r2SCAN+rVV10 predicts that Sr$_5$Ge$_2$P$_6$ (Pbam) has a nearest-neighbour Ge–P distance of 2.33 angstrom and a nearest-neighbour Sr–P distance of 2.98 angstrom.